| Formula | Space group | Method | Remark | Formation energy referenced to the Fm3̄m phases of PtSi₂ and PtGe₂ [meV per atom] |
|---|---|---|---|---|
| Ge₅Pt₄Si₃ | P4̄3m | PBEsol | doubtful | 24.96 |